First-principles data

Within hybrid DFT (HSE06), TaPd₂Ni intermetallic (P4/mmm, No. 123) (-2.4% (001) biaxial strain) is found to have a N(E) within ~0.2 eV of E_F of 0.542 states/eV per atom, a spin polarization near E_F of 77.96 %, a maximum local spin moment of 0.431 Bohr magnetons, a strain energy E_s of 18.23 meV/atom and an average in-plane normal stress (+ tensile, − compressive) of -9.051 GPa.